Simulation summary

- ordered CoSn₀.₅Ge₀.₅ (space group P2₁/c): r²SCAN wavelength of the reflectance dip 490 nm, dip reflectance 41 %
- AgAsSe (space group P21): r²SCAN spectral reflectance R(λ) at 450 nm 42 %, spectral reflectance R(λ) at 550 nm 37 %, spectral reflectance R(λ) at 633 nm 37 %, spectral reflectance R(λ) at 650 nm 36 %